Computed values

Within DFT (r2SCAN), Li3PTeSe3 [Cm] (+0.75% (100) biaxial strain) is found to have a strain energy per atom of 0.455 meV/atom and an average of the two in-plane principal stresses (tension taken as positive) of 0.391 GPa.
lutetium indium selenide (LuInSe2) [R3m] was studied in PET-MAD-S 1.6 (machine-learned potential), where its lowest optical phonon frequency at Γ (imaginary shown as negative) equals 42.71 cm-1.
Within rSCAN, L12 Ni3Ge is found to have a density of states N(E) averaged over approximately EF ± 0.2 eV of 0.576 states/eV per atom and an average Fermi velocity of 1.507 10⁵ m/s.
Within hybrid DFT (HSE06), the La-Y-Au-Pd compound LaYAuPd [F-43m] (in the unit cell of LaYIrPd) is found to have a density of states N(E) averaged over approximately EF ± 0.2 eV of 0.614 states/eV per atom and an average Fermi velocity of 5.471 10⁵ m/s.
the Mo-Rh compound Mo3Rh5 [Amm2] was studied in HISS+SOC, where its calculated E_gap equals 0.00 eV.
Within DFT (PBEsol), GaSrB2S6 [R-3] is found to have a Γ-point frequency of the computational cell's topmost phonon branch of 812.0 cm-1.
BiSbTe2S [P2/m] was studied in MACE-MPA-0+D3(BJ) (machine-learned potential), where its G_Hill equals 18.41 GPa, its aggregate Young's modulus Y (VRH) equals 46.47 GPa, its Γ-point frequency of the computational cell's topmost phonon branch equals 230.5 cm-1, its mixing energy relative to Bi2Te2S and Sb2Te2S in the R-3m structure equals 1.053 meV/atom and its ν (Hill average) equals 0.262.
Within DFT (r2SCAN), the V-Mo-Ir-Rh compound VMoIrRh [Pmmm] is found to have an E_f of -0.36 eV/atom.